First-principles data

r2SCAN+U gives Ti₃V₅O₁₆ (Cm) a theoretical VBM–CBM gap of 0.72 eV.